HSE06 (relaxed in HSE06) predicts that an O vacancy in amorphous InGaZnO4 (cooled at 3 K/ps) (31 sampled sites that can trap electrons, Fermi level at the conduction band minimum) (remark: a learned potential made the glass; not checked against measurements) has a proportion of sites with a stable charge of +2 of 65 % and a proportion of sites with a stable charge of 0 of 35 %.